Simulation summary

When amorphous Al67Zr27Nb6 oxide is calculated with r2SCAN+rVV10 (remark: a learned potential made the glass), the electronic dielectric constant is 3.60 and the static dielectric constant is 13.7.
When amorphous Si–O–Li (22.3 at.% Si, 55.6 at.% O and 22.1 at.% Li) is calculated with r2SCAN+rVV10 (remark: a learned potential made the glass), the electronic dielectric constant is 2.38 and the static dielectric constant is 6.48.